Calculated properties

formation of HF* and Al* from AlF* and H* on Mo(321) by r²SCAN+rVV10//rev-vdW-DF2 (remark: the same calculation in rev-vdW-DF2 missed its lab check) → activation energy relative to the separately adsorbed reactants 2.42 eV
a-InGaZnO (In:Ga:Zn = 5:1:6), Zn atom (bonded to 4 O; 3.00 Å from the defect) at interstitial H (charge -1; as H on metal; nearest metals Zn at 1.7 Å, In at 2.0 Å, In at 2.6 Å, Zn at 3.0 Å and Ga at 3.1 Å) by HSE06 on r²SCAN geometries (remark: such values missed their lab check; a learned potential made the glass; usually not the lowest form at this charge) → ⁶⁷Zn NQCC (C_Q) -17.9 MHz
the transition state for diffusion of B into the Al-terminated RuAl(100) surface, 1.4 B atoms/nm², between its most stable site up to 2.15 Å deep and that 2.15 to 4.3 Å deep by rev-vdW-DF2 → B height above the topmost atoms of the clean surface -3.42 angstrom, distance between B and the closest Ru atom 1.87 angstrom, distance between B and the closest Al atom 1.95 angstrom, QTAIM charge of B -0.47 e
amorphous InGaZnO4 (a-InGaZnO4), O atom (bonded to 2 In and 2 Ga; 3.29 Å from the defect) at interstitial H (charge -1; as H on metal; nearest metals Ga at 1.8 Å, In at 2.0 Å, Ga at 2.9 Å, In at 2.9 Å and In at 3.0 Å) by r2SCAN (remark: not checked against measurements; a learned potential made the glass; usually not the lowest form at this charge; without the cell's charged background, about 0.2 eV higher per unit of positive charge; with the core hole its sign may differ) → initial-state contribution to the O 1s binding energy shift from the average over O atoms in the defect-free film -0.04 eV, initial-state O 1s core-level shift (CLS) from the same atom's binding energy in the pristine structure -0.15 eV
gas-phase dissociative electron attachment e⁻ + Rh(MeCp)(C2H4) → Rh(C2H4) + MeCp⁻ by r²SCAN-D4//ωB97X-D3(BJ) (remark: not checked against measurements) → thermochemical threshold Eth(0 K) 1.77 eV
hydroxylated monoclinic HfO2(-111), with 2.3 terminal OH and 2.3 bridging OH per nm², band of the torsion of OH bonded to Hf (mixed with the motion of the slab's own bonds; one mode per cell) at the reacting site before the step O-H* + WF6 → O-WF5* + HF, 1.3 nm² cell by PBEsol (remark: not checked against measurements; less sure, as it couples to atoms that were held) → infrared intensity per cell for polarization perpendicular to the surface 29 km/mol
a-InGaZnO (In:Ga:Zn = 2:1:1), O atom (bonded to 2 In and 2 Zn; 3.80 Å from the defect) at an O vacancy (charge 0; the missing O was bonded to 4 In; nearest metals In at 1.7 Å, In at 1.9 Å, In at 2.4 Å, In at 2.7 Å and In at 3.6 Å) by LAK on r²SCAN geometries (remark: such values missed their lab check; a learned potential made the glass) → ¹⁷O NMR quadrupolar coupling parameter C_Q -2.62 MHz
Y-doped layered hexagonal Al0.75Sc0.25N (16.7% of cation sites, layers held flat), clamped to the wurtzite phase's (0001) plane at +3% biaxial strain, one quasi-random Al28Sc12Y8N48 cell by r2SCAN (remark: not checked against measurements) → total energy relative to the wurtzite-structure film 109.8 meV per formula unit
Si(001)(2×1)-Cl, band of the Ge-Cl stretch of Cl bonded to Ge (one mode per cell) at the reacting site before the step H(g) + Cl* → HCl(g) (at a surface Ge atom next to Si), 2.4 nm² cell by PBEsol (remark: not checked against measurements; rough, from few k-points) → IIR per cell (in-plane, x + y) 16 km/mol
bare MgO(100) slab, etch step *Mg + *OH + HCl(g) → *Mg-Cl + H2O(g) (HCl turning OH into H2O; once the site has reacted with 1 HCl), 1.41 nm² cell by transition-state theory on r²SCAN+rVV10 (remark: not checked against measurements; the products lie above the transition state) → common logarithm of the rate in s⁻¹ per empty site for crossing the barrier from the gas at 1 Torr and 250 °C 0.5, common logarithm of the rate in s⁻¹ per empty site for crossing the barrier from the gas at 1 Torr and 600 °C 1.6, common logarithm of the rate coefficient in s⁻¹ for crossing the barrier from the adsorbed state at 25 °C -4.2, common logarithm of the rate coefficient in s⁻¹ for crossing the barrier from the adsorbed state at 250 °C 3.2, common logarithm of the rate coefficient in s⁻¹ for crossing the barrier from the adsorbed state at 600 °C 7.1
V on Ru(0001) in pseudomorphic registry by rev-vdW-DF2 (remark: the same calculation in r2SCAN+rVV10 missed its lab check on wetting; a layer relaxed to another structure in this method) → energy per film atom to move the first monolayer from on top of the substrate to just below its top layer -0.52 eV
GaN, Cr-on-Ga substitution (CrGa), charge +1, spin 1, about C3v symmetry, nucleus: Ga with 4 N at 1.94 to 1.95 Å, 5.52 Å from the atom with the most spin, mean of 3 alike by r²SCAN on HSE06 geometries (remark: the isotropic part lacks core polarization; in a test radical the isotropic part was over 25% off the all-electron value) → ⁶⁹Ga isotropic hyperfine coupling 1.23 MHz, dipolar hyperfine coupling T(⁶⁹Ga) (A∥ = A_iso + 2T) 0.12 MHz
orthorhombic NiSi (Pnma, no. 62), Sn interstitial (Sn_i) by r2SCAN (remark: not checked against measurements; it pushes an atom of Ni off its site) → heat of solution of Sn from bulk tin 4.33 eV
3C-SiC (F-43m, no. 216), Sr-on-Si substitution (SrSi), with the pure elements as reservoirs by HSE06 (remark: not checked against measurements) → defect formation energy ΔHD,q (q = -2, EF = EV) 11.76 eV
PH2(ads) → PH(ads) + H(ads) on the Rh(211) surface by RPBE//rev-vdW-DF2 (remark: no saddle, as the path falls straight to the products) → ΔE_max of the proposed path vs. adsorbed reactant 0.40 eV
Ruddlesden-Popper Sr4Hf3O10, stress-free, space group P21/c, the ideal Ruddlesden-Popper cell's axes a ≤ b, single domain at 0 K and fixed strain by LDA (remark: the Ruddlesden-Popper cell can't hold tilts that may lower it) → a-axis static dielectric constant 27.0, static dielectric constant along b 27.0, static relative permittivity along the c axis 19.2
AlCl3 adsorbed on bare rutile-phase GeO2(110), coverage 0.93 per nm², intact by r²SCAN+rVV10 (remark: not checked against measurements; depends on the slab's thickness; counts from the monomer, though the vapour can be largely dimers) → adsorption energy, defined as E(adsorbate/surface) − E(surface) − E(free adsorbate) -2.70 eV
(110)-oriented TiO2/HfO2 superlattice in the rutile structure, 1 and 3 cation planes in turn, stress-free, space group Pm by r²SCAN+rVV10 (remark: not checked against measurements) → ⟨Ti–X⟩ bond length 1.930 angstrom, minimum bond length around Ti 1.793 angstrom, effective coordination number of Ti 4.6, largest Ti displacement magnitude u_max from ideal positions 0.28 angstrom, ⟨Hf–X⟩ bond length 2.075 angstrom, minimum bond length around Hf 2.066 angstrom
clean Ta(110), Cl atom (bonded to 3 Ta of the surface; Cl-surface Ta 2.52 to 2.63 Å; one of 2 alike) of reacted AlCl3 (split into Al (on Ta) and 3 × Cl (on Ta)), coverage 0.81 per nm² by r²SCAN on r²SCAN+rVV10 geometries (remark: other products may be lower) → ground-state QTAIM charge of Cl -0.72 e, final-state Bader charge of Cl, including the core-hole charge -0.16 e, Bader electrons gained by the adsorbate upon core-hole creation (overestimates the charge transfer) 0.52
aqueous Si–N bond cleavage in SiF3-N(SiH3)2 (Si3N4 cluster model) by H2O with the assistance of HF, 3 further explicit waters, etchant at 1 mol/L, associative path by ωB97M-V/C-PCM//B3LYP-D4 (remark: this method missed its lab check) → ΔG(separated reactants → reactant complex) at 25 °C 38.6 kJ mol⁻¹, ΔG_TS1 referenced to the separate reactants (Si–F bond making and H transfer, T = 25 °C) 40.0 kJ mol⁻¹, Gibbs energy change from the separated reactants to the first intermediate (adduct) at 25 °C 6.7 kJ mol⁻¹, G_rel of the 2nd TS (H transfer, 25 °C, reference: reactants at infinite separation) 32.0 kJ mol⁻¹, free energy of intermediate 2 (an adduct) with respect to the isolated reactants at 25 °C 13.5 kJ mol⁻¹, free energy of the Si–O bond-forming transition state TS3 relative to the isolated reactants at 25 °C 19.0 kJ mol⁻¹
one W atom on free-standing graphene with a six-atom hole (one ring) whose 6 rim atoms each carry one H, where it lands by r²SCAN+rVV10 (remark: this method missed its lab check) → out-of-plane distance from the center plane of the sheet 1.61 angstrom
one Hf atom on free-standing monolayer 1H-MoS2 with a vacancy of one Mo and three of its S neighbours (cut from the upper face), where it lands from above by r²SCAN+rVV10 → atoms-in-molecules (AIM) charge on Hf 1.67 e, Hf magnetic moment (Hirshfeld) 0.27 μB, M_tot 2 μB, minimum Hf–S distance 2.41 angstrom, minimum Hf–Mo distance 3.02 angstrom
anatase TiO2 (I4_1/amd, no. 141), vanadium-on-Ti substitution, in its lowest form at each charge by DD-r²SCAN (remark: not checked against measurements) → relaxation volume of the defect with charge -1, electron chemical potential at the VBM 1.3 Å^3, relaxation volume ΔV_rel of the -1 charge state, Fermi energy at the conduction band edge 1.5 Å^3
a-InGaZnO (In:Ga:Zn = 2:1:3), O atom (bonded to 2 In and 1 Ga; 3.15 Å from the defect) at an O vacancy (charge 0; the missing O was bonded to 2 In, 1 Ga and 1 Zn; nearest metals In at 1.9 Å, In at 2.2 Å, Ga at 2.4 Å, Zn at 3.0 Å and Zn at 3.4 Å) by r2SCAN (remark: such values missed their lab check; a learned potential made the glass; includes a lasting rearrangement of the glass; the sign means little, as η is near 1) → ¹⁷O NMR quadrupolar coupling parameter C_Q -4.50 MHz, quadrupole asymmetry parameter η 0.91
SiClN(CH3)2 adsorbed on Co/Si-terminated CoSi(100) by rev-vdW-DF2 (remark: this method missed its lab check) → formation energy relative to CH4(g), NH3(g), SiH4(g), HCl(g) and H2(g) -0.90 eV
gas-phase dissociative electron attachment e⁻ + IrCp(C4H6) → IrCp⁻ + 1,3-C4H6, ligand: butadiene by PBE0-D3(BJ)//ωB97X-D3(BJ) (remark: not checked against measurements) → thermochemical threshold Eth(0 K) 3.69 eV
Ge(100)-(2×1):H with one H per dimer atom, reaction Ge-H* + PH3 → Ge-PH2* + H2, 1.28 nm² cell by HSE06-D3(BJ)//r²SCAN+rVV10 (remark: r2SCAN+rVV10 missed its lab check on barriers) → activation barrier relative to the adsorbed state 2.19 eV, ETS relative to the separated reactants 1.85 eV
the Zr adatom on Si/Zr-terminated C49 ZrSi2(001), ideal cut by RPBE (remark: the same calculation in r2SCAN missed its lab check on pure metals' adatoms; its lowest form is Zr on Si's site plus Si adatom; a lower path may exist; uses lower magnetic states in which it wasn't relaxed; this ideal face wouldn't be stable in equilibrium) → hopping barrier along [100] 1.11 eV, diffusion activation energy Q = E_f + Em along [100], stoichiometric crystal at 300 °C 3.02 eV, energy barrier for migration parallel to [100] from the lowest metastable minimum on the path 1.05 eV, E‡ for migration parallel to [100], relative to the unreconstructed defect configuration 1.05 eV, migration energy Em for motion across [100] 3.05 eV, effective diffusion barrier across [100], formation energy plus migration barrier, stoichiometric crystal at 300 °C 4.96 eV
unimolecular gas-phase decomposition of CF3SH to CF3 + SH, parent molecule: trifluoromethanethiol by PBE0-D3(BJ)//ωB97X-D3(BJ) (remark: not checked against measurements) → bond dissociation energy (BDE) at 0 K 3.17 eV
α-cristobalite SiO2(101) surface with a single-silanol density of 4.9 nm⁻², reaction O-AlMe(OiPr)* + O → O-Al(OiPr)(CH2)* + OH (hydrogen abstraction by a radical; following O-H* + AlMe2(OiPr) → O-AlMe(OiPr)* + CH4; the grafted Al is bonded to one O and one OH of the surface), 1.63 nm² cell by rev-vdW-DF2//r²SCAN+rVV10 (remark: not checked against measurements) → ΔE_ads before reaction (negative if bound) -0.20 eV, energy of the separated products relative to the separated reactants -0.20 eV, energy of reaction from isolated reactants to adsorbed products, before any product desorbs -0.46 eV, desorption energy of the gaseous product 0.26 eV
CaPdCd (Pnma), r2SCAN structure, axes b < a < c by r²SCAN + spin-orbit coupling + Boltzmann transport with a constant mean free path (remark: the same calculation in r2SCAN missed its lab check; a component's sign depends on the scattering that is assumed) → weak-field ordinary Hall coefficient at 295 K with the magnetic field along the a axis -0.638 ×10⁻¹⁰ m³/C, ordinary RH at 295 K (H ∥ b, low-field limit, negative if electron-like) -2.91 ×10⁻¹⁰ m³/C, ordinary Hall resistivity per unit field ρH/B at 295 K for weak B along c (negative for electron-like conduction) -1.38 ×10⁻¹⁰ m³/C, ordinary ⟨RH⟩ (295 K, B → 0, orientation average) -1.64 ×10⁻¹⁰ m³/C
adlayer of tmeda on Si-terminated CoSi2(111), 1.12 nm² cell, tmeda: tetramethylethylenediamine by RPBE//rev-vdW-DF2 (remark: not checked against measurements) → average adsorption energy per adsorbate at a coverage of 0.9 nm⁻² (negative if bound) 0.05 eV, average adsorption energy per adsorbate at a coverage of 1.8 nm⁻² (negative if bound) 0.12 eV, average adsorption energy per adsorbate at a coverage of 2.7 nm⁻² (negative if bound) 0.12 eV